DFT results

We ran transition-state theory on r²SCAN+rVV10 on the reaction O-H* + HfCl4 → O-HfCl3* + HCl at a full inhibitor layer of phenylphosphonic acid (bound by PhPO3H2 + OH* → PC6H5O3* + H* + H2O; 3.3 per nm²) on amorphous HfO2 with 6.7 OH/nm² (10 Pa gas pressure, 1.19 nm² cell) (remark: not checked against measurements; an unconfirmed saddle; one patch of a glass that a learned potential made; with estimated vibrations) and found that its kB T² d ln k/dT for the reaction from the adsorbed state at 250 °C is 1.06 eV, its log10 of the first-order pre-exponential factor for reaction of the adsorbed species in s⁻¹ at 250 °C is 13.1, its log10 k_fwd (k_fwd in s⁻¹, adsorbed reactant) at 250 °C is 2.9, its log10(k_−1/s⁻¹) for the reverse step at 250 °C is 5.2 and its log10 of the probability of reaction per gas-surface collision at 250 °C is -5.4.